Crystal & System & Method & Remark & Conduction band minimum below the vacuum level [eV] \\
\hline
InScSTe2 & sheet, +2% biaxial strain in its plane & PBEsol & doubtful & 4.76 \\
WSSe & free-standing 2D crystal, -2.4% biaxial strain in its plane & WC & doubtful & 4.05 \\
GeSSe & free-standing 2D crystal & PBEsol & doubtful & 5.89 \\
InSb$_3$Se$_2$Te$_4$ & free-standing 2D crystal & HSE06 & doubtful & 4.31 \\